Simulation summary

compound	system	functional	remark	result
zinc blende GaN with Si on 18.8% of the cation sites and compensating vacancies on 6.25% of the cation sites	stress-free, one quasi-random Ga36Si9N48 cell	r²SCAN+rVV10	-	volume per cation 21.58 Å³
the gas-phase dissociative ionization e⁻ + HfF3(NH3) → HfF3⁺ + NH3 + 2 e⁻	-	r²SCAN-D4//ωB97X-D3(BJ)	not checked against measurements	minimum energy thermochemically required for the reaction at 0 K 8.96 eV
clean Si(001)-(2×1) surface with Ge as the topmost atomic layer	reaction Ga (adatom) + Ge (top layer) → Ga (top layer) + Ge (adatom) (an adatom's exchange into the top layer), 2.36 nm² surface cell	r²SCAN+rVV10	not checked against measurements	barrier height 0.81 eV; reverse barrier 0.54 eV
H-terminated Si(100)-(2×1), one H per surface dimer atom	reaction Si-H* + HfCp(OMe)3 → Si-OMe* + HfH(C5H5)(OMe)2 (HfCp(OMe)3 = (cyclopentadienyl)trimethoxohafnium), surface cell area 1.18 nm², p = 10 Pa	transition-state theory on r²SCAN+rVV10	this method missed its lab check on sticking probabilities; the saddle covers only part of the step	base-10 logarithm of the per-site net rate in s⁻¹ at 150 °C, assuming no competing reactions -6.6; base-10 logarithm of the per-site net rate in s⁻¹ at 250 °C, assuming no competing reactions -6.1; base-10 logarithm of the per-site net rate in s⁻¹ at 350 °C, assuming no competing reactions -5.8; base-10 logarithm of the per-site net rate in s⁻¹ at 450 °C, assuming no competing reactions -5.5
oxygen interstitial in a TiN(001)/amorphous Ta₂O₅/TiN(001) sandwich with 5.2 additional oxygen atoms per nm²	within the electrode, d = 2.3 Å from interface 1, 8.6×10¹³ cm^-2	HSE06	one site in one model; the defect moves or rebonds away from this site; includes a wider rearrangement of the stack; not checked against measurements	defect formation energy at the electrode Fermi level, referenced to O₂ molecules 0.23 eV
methylated a-SiO₂ slab modeling SiOCH, bearing 2.8 Si-CH₃ groups and 1.4 OH groups per nm²	dicarbonyl(methylcyclopentadienyl)(nitrosyl)molybdenum adsorbed, 1.45 nm² supercell	transition-state theory on rev-vdW-DF2//r²SCAN+rVV10	not checked against measurements; one patch of a glass that a learned potential made; the slab may have a lower form	k_B T² d ln k_des/dT for molecular desorption at 250 °C 0.62 eV; log10 of the molecular desorption rate constant in s⁻¹ at 150 °C 11.2; log10 of the molecular desorption rate constant in s⁻¹ at 250 °C 12.6
NiAl(110) (clean surface)	C atom (bonded to O and 2 C, and to Ni of the surface) of intact adsorbed acetone, surface concentration Γ = 1.08 nm⁻²	r²SCAN ΔSCF on r²SCAN+rVV10 geometries	not checked against measurements	core-level C 1s binding-energy shift (relative to C bonded to O and 2 C in gaseous acetone, after adding the adsorbate-free surface's work function) -4.05 eV; initial-state part of the C 1s shift (relative to C bonded to O and 2 C in gaseous acetone, after adding the adsorbate-free surface's work function) 0.07 eV; final-state (screening) part of the C 1s shift (relative to C bonded to O and 2 C in gaseous acetone, after adding the adsorbate-free surface's work function) -4.12 eV
copper (100) surface, bare before adsorption, with 11.8 × 10¹⁴ Cl atoms/cm² adsorbed	removal of one surface atom as CuCl2(g), 1.01 nm² surface cell	rev-vdW-DF2//r²SCAN+rVV10	not checked against measurements; a rebuilt layer, which a real surface needn't reach; an upper bound	energy required for removal at the least strongly held site found, any ligands being taken from the surface 1.81 eV